## Y3Rh2Ag [P4/mmm, No. 123], +1.5% equibiaxial strain in (001)
SOGGA results
lowest optical phonon at the zone centre (negative if imaginary): 58.66 cm⁻¹

## B3AlN2As2 [Cm, No. 8]
DFT-HSE06 results
lowest optical phonon at the zone centre (negative if imaginary): -253.8 cm⁻¹

## TiVWN3 [P-6, No. 174]
MACE-MPA-0 (machine-learned potential) results
lowest optical phonon at the zone centre (negative if imaginary): 178.1 cm⁻¹

## AuCd2GaO4 [I-42m]
DFT-r2SCAN results
lowest optical phonon at the zone centre (negative if imaginary): -102.1 cm⁻¹

## RbLiCdF6 [P312, No. 149]
vdW-DF-C09 results
lowest optical phonon at the zone centre (negative if imaginary): 62.93 cm⁻¹

## Ga2Sb [P63/mmc], +2.4% uniaxial strain along [0001]
DFT-r2SCAN results
lowest optical phonon at the zone centre (negative if imaginary): -74.84 cm⁻¹

## ordered GaAs0.2Sb0.8 [Cm, No. 8], at the lattice parameters of In5AsSb4
DFT-r2SCAN results
lowest optical phonon at the zone centre (negative if imaginary): 55.49 cm⁻¹

## MgYPdGa [F-43m, No. 216]
PET-MAD-S 1.6 (machine-learned potential) results
lowest optical phonon at the zone centre (negative if imaginary): 76.59 cm⁻¹

## Ti2PtAg [P4/mmm, No. 123]
DFT-PBEsol results
lowest optical phonon at the zone centre (negative if imaginary): 34.78 cm⁻¹
resistivity from phonons at 300 K (in the basal plane): 23.21 μΩ cm
resistivity from phonons at 300 K (along c): 20.41 μΩ cm
electron-phonon coupling constant λ: 0.608
electrons' mean free path at 300 K: 3.260 nm

## ordered MgS0.5Te0.5 [P3m1, No. 156], -3% axial strain in the [0001] direction
PET-OMat-S (machine-learned potential) results
lowest optical phonon at the zone centre (negative if imaginary): 29.48 cm⁻¹

## ordered Ba0.5Sr0.5Zn2 [P6/mmm, No. 191]
PET-OMat-S (machine-learned potential) results
lowest optical phonon at the zone centre (negative if imaginary): 54.09 cm⁻¹

## Ba2RuRhSn2 [P-4m2, No. 115]
PET-MAD-S 1.6 (machine-learned potential) results
lowest optical phonon at the zone centre (negative if imaginary): 66.72 cm⁻¹

## CaMo2O5 [P2_1/m, No. 11], under biaxial strain of +3% in the (100) plane, other dimensions fixed
DFT-r2SCAN results
lowest optical phonon at the zone centre (negative if imaginary): -115.9 cm⁻¹

## NbSi4C2Ge3 [Imm2, No. 44]
DFT-PBEsol results
lowest optical phonon at the zone centre (negative if imaginary): 78.36 cm⁻¹

## Nb3IrPt2 [P4/mmm]
DFT-PBEsol results
lowest optical phonon at the zone centre (negative if imaginary): 76.28 cm⁻¹
resistivity from phonons at 300 K (in the basal plane): 12.21 μΩ cm
resistivity from phonons at 300 K (along c): 19.51 μΩ cm
electron-phonon coupling constant λ: 0.492
electrons' mean free path at 300 K: 7.409 nm

## Lu2Zr2O7 [C2/m]
DFT-PBEsol results
lowest optical phonon at the zone centre (negative if imaginary): 59.83 cm⁻¹
mean electronic relative permittivity: 3.885
long-wavelength refractive index (mean over directions): 1.971

## GaAlP2 [P-4m2], -1.5% uniaxial strain along [100]
DFT-PBEsol results
lowest optical phonon at the zone centre (negative if imaginary): 114.8 cm⁻¹
mean lattice thermal conductivity at 300 K: 48.35 W/(m K)
lattice thermal conductivity across the c axis at 300 K: 50.69 W/(m K)
lattice thermal conductivity along the c axis at 300 K: 43.66 W/(m K)
mean lattice thermal conductivity at 300 K with a single isotope of each element: 49.47 W/(m K)

## LiAg3HfSe4 [P-43m, No. 215]
LDA+U results
lowest optical phonon at the zone centre (negative if imaginary): 36.38 cm⁻¹
mean electronic relative permittivity: 6.640
long-wavelength refractive index (mean over directions): 2.577
birefringence (extraordinary less ordinary index): 0.000

## Y4Ga2O [I4/mmm]
DFT-PBEsol results
lowest optical phonon at the zone centre (negative if imaginary): 83.94 cm⁻¹

## ordered Mg0.375Cd0.625S [R3m, No. 160]
DFT-r2SCAN results
lowest optical phonon at the zone centre (negative if imaginary): 22.53 cm⁻¹
mean lattice thermal conductivity at 300 K: 9.466 W/(m K)
lattice thermal conductivity across the c axis at 300 K: 10.86 W/(m K)
mean lattice thermal conductivity at 300 K with a single isotope of each element: 9.787 W/(m K)

## Cu2ZnHfS4 [I-42m], +0.8% biaxial strain in the (001) plane
DFT-PBEsol results
lowest optical phonon at the zone centre (negative if imaginary): 60.50 cm⁻¹

## CsRbAgSb [Ama2, No. 40]
PET-OMAD-S (machine-learned potential) results
lowest optical phonon at the zone centre (negative if imaginary): 31.71 cm⁻¹

## HfRh [Cmcm, No. 63]
DFT-PBEsol results
lowest optical phonon at the zone centre (negative if imaginary): 81.30 cm⁻¹

## ordered Cd0.2Zn0.8Se0.8Te0.2 [Imm2, No. 44], at a pressure of 1 GPa
MACE-MPA-0+D3(BJ) (machine-learned potential) results
lowest optical phonon at the zone centre (negative if imaginary): 21.14 cm⁻¹